Formula & Method & Remark & Result & experimental value \\
\hline
ZnTe/Zn0.1875Cd0.8125Se heterostructure on InP(001) & HSE06 + spin-orbit coupling & - & electron barrier from the first layer into the second -1.51 eV; hole barrier from the first layer into the second 0.944 eV; theoretical first layer's gap 2.02 eV; theoretical second layer's gap 1.46 eV & - \\
GaAs0.5Sb0.5/In0.25Al0.75As heterostructure on In0.05Ga0.95As(001) & HSE06 + spin-orbit coupling & - & electron barrier from the first layer into the second -0.00232 eV; hole barrier from the first layer into the second 0.965 eV; theoretical first layer's gap 0.863 eV; theoretical second layer's gap 1.83 eV & - \\
CdSe/ZnTe heterostructure on Zn0.125Cd0.875Se(001) & HSE06 + spin-orbit coupling & - & electron barrier from the first layer into the second 1.41 eV; hole barrier from the first layer into the second -0.785 eV; theoretical first layer's gap 1.37 eV; theoretical second layer's gap 1.99 eV & the interface of ZnTe with CdSe: valence band offset = 0.7 eV (ZnTe's edge is the higher, derived from conduction offset and gaps); the interface of ZnTe with CdSe (zincblende): conduction band offset = 1.22 eV (in size, film, type II alignment, x-ray photoelectron spectroscopy) \\
Si0.8125Ge0.1875/Ge heterostructure on Si0.75Ge0.25(001) & HSE06 + spin-orbit coupling & - & electron barrier from the first layer into the second 0.404 eV; hole barrier from the first layer into the second -0.827 eV; theoretical first layer's gap 1.01 eV; theoretical second layer's gap 0.583 eV & - \\
Al0.6875Ga0.3125N/AlN heterostructure on In0.14Al0.86N(10−10) & HSE06 + spin-orbit coupling & - & electron barrier from the first layer into the second 0.463 eV; theoretical first layer's gap 4.59 eV; theoretical second layer's gap 5.41 eV & - \\
In0.4375Ga0.5625As0.4375Sb0.5625/AlAs0.125Sb0.875 heterostructure on InAs(001) & HSE06 + spin-orbit coupling & - & electron barrier from the first layer into the second 0.892 eV; hole barrier from the first layer into the second 0.298 eV; theoretical first layer's gap 0.307 eV; theoretical second layer's gap 1.50 eV & - \\
In0.3125Ga0.6875As0.3125Sb0.6875/In0.1875Al0.8125As heterostructure on InP(001) & HSE06 + spin-orbit coupling & - & electron barrier from the first layer into the second 0.314 eV; hole barrier from the first layer into the second 1.09 eV; theoretical second layer's gap 1.75 eV & - \\
GaN/Al0.5Ga0.5N heterostructure on ZnO(10−10) & HSE06 + spin-orbit coupling & - & electron barrier from the first layer into the second 0.476 eV; theoretical first layer's gap 3.05 eV; theoretical second layer's gap 3.78 eV & - \\
Si0.9375Ge0.0625/Si0.34375Ge0.65625 heterostructure on Si0.625Ge0.375(001) & HSE06 + spin-orbit coupling & - & electron barrier from the first layer into the second 0.426 eV; hole barrier from the first layer into the second -0.467 eV; theoretical first layer's gap 0.892 eV; theoretical second layer's gap 0.851 eV & - \\
In0.6875Ga0.3125As0.5625P0.4375/In0.3125Al0.6875As on InP(001) & HSE06 + spin-orbit coupling & - & electron barrier from the first layer into the second 0.696 eV; hole barrier from the first layer into the second 0.128 eV; theoretical first layer's gap 0.884 eV; theoretical second layer's gap 1.71 eV & - \\
In0.875Ga0.125As/Al0.5625Ga0.4375As0.5Sb0.5 heterostructure on In0.375Al0.625As(001) & HSE06 + spin-orbit coupling & - & electron barrier from the first layer into the second 1.16 eV; hole barrier from the first layer into the second -0.0622 eV; theoretical first layer's gap 0.376 eV; theoretical second layer's gap 1.47 eV & - \\
In0.625Ga0.375Sb/In0.25Al0.75As0.4375Sb0.5625 heterostructure on In0.25Al0.75Sb(001) & HSE06 + spin-orbit coupling & - & electron barrier from the first layer into the second 0.452 eV; hole barrier from the first layer into the second 0.471 eV; theoretical first layer's gap 0.177 eV; theoretical second layer's gap 1.10 eV & - \\
CaSnO3/PbSn0.75Ti0.25O3 on GdScO3(001) & a dielectric-dependent hybrid + spin-orbit coupling & this method failed a lab check: barrier for electrons & electron barrier from the first layer into the second -0.241 eV & - \\
β-Al0.5Ga1.5O3/β-AlGaO3 heterostructure on β-Al0.5Ga1.5O3(010) & a dielectric-dependent hybrid + spin-orbit coupling & - & electron barrier from the first layer into the second 0.616 eV; theoretical first layer's gap 5.58 eV; theoretical second layer's gap 6.26 eV & - \\
GaAs0.5Sb0.5/In0.5Al0.125Ga0.375As heterostructure on InP(001) & HSE06 + spin-orbit coupling & - & electron barrier from the first layer into the second -0.353 eV; hole barrier from the first layer into the second 0.436 eV; theoretical first layer's gap 0.741 eV; theoretical second layer's gap 0.825 eV & - \\
In0.3125Ga0.6875As0.75Sb0.25/In0.125Al0.75Ga0.125As0.625Sb0.375 heterostructure on InP(001) & HSE06 + spin-orbit coupling & - & electron barrier from the first layer into the second 0.767 eV; hole barrier from the first layer into the second 0.265 eV; theoretical second layer's gap 1.53 eV & - \\
In0.25Ga0.75As0.6875Sb0.3125/Al0.5625Ga0.4375As0.375Sb0.625 heterostructure on InP(001) & HSE06 + spin-orbit coupling & - & electron barrier from the first layer into the second 0.780 eV; hole barrier from the first layer into the second 0.0394 eV; theoretical first layer's gap 0.550 eV; theoretical second layer's gap 1.37 eV & - \\
ZnSe/In0.0625Al0.9375P heterostructure on GaAs0.34P0.66(110) & HSE06 + spin-orbit coupling & this method failed a lab check: barrier for electrons & electron barrier from the first layer into the second -0.238 eV & - \\
Ge/Si0.875Ge0.0625Sn0.0625 heterostructure on Ge0.9Sn0.1(110) & HSE06 + spin-orbit coupling & - & electron barrier from the first layer into the second -0.166 eV; hole barrier from the first layer into the second 0.403 eV; theoretical first layer's gap 0.429 eV; theoretical second layer's gap 0.666 eV & - \\
ZnO/Cd0.1875Zn0.8125O heterostructure on Cd0.25Zn0.75O(10−10) & HSE06 + spin-orbit coupling & - & electron barrier from the first layer into the second -0.322 eV; theoretical first layer's gap 2.32 eV; theoretical second layer's gap 1.94 eV & - \\
InAs0.5625P0.4375/In0.75Al0.25P heterostructure on InP(001) & HSE06 + spin-orbit coupling & - & electron barrier from the first layer into the second 0.592 eV; hole barrier from the first layer into the second 0.400 eV; theoretical first layer's gap 0.767 eV; theoretical second layer's gap 1.76 eV & - \\
Al0.1875Ga0.8125N/Al0.8125Ga0.1875N on Al0.1875Ga0.8125N(10−10) & HSE06 + spin-orbit coupling & - & electron barrier from the first layer into the second 0.667 eV; theoretical first layer's gap 3.62 eV; theoretical second layer's gap 4.70 eV & - \\
In0.5625Al0.4375As/In0.3125Ga0.6875Sb on AlAs0.25Sb0.75(001) & HSE06 + spin-orbit coupling & - & electron barrier from the first layer into the second 0.304 eV; hole barrier from the first layer into the second -0.952 eV; theoretical first layer's gap 1.03 eV; theoretical second layer's gap 0.383 eV & - \\
Si/Ge0.875Sn0.125 heterostructure on Si0.92Sn0.08(001) & HSE06 + spin-orbit coupling & - & electron barrier from the first layer into the second 0.502 eV; hole barrier from the first layer into the second -1.10 eV; theoretical first layer's gap 0.857 eV & - \\